DFT results

crystal	space group	case	functional	result
Au2CuIn2Sn	R3m, rhombohedral	neutral Cu antisite on the Au site (Cu_Au) (next to 1 Cu, 4 In and 3 Sn), 24-site supercell, all Δμ = 0 relative to the elemental phases	r2SCAN meta-GGA	formation enthalpy 0.61 eV
Rb5AgO2Te	P4/mmm, tetragonal	neutral Te antisite on the Ag site (Te_Ag), 36-atom simulation cell	r2SCAN+D3(BJ)-ATM	total spin moment m_s of the cell 1 μB; maximum site-projected spin moment 0.252 μB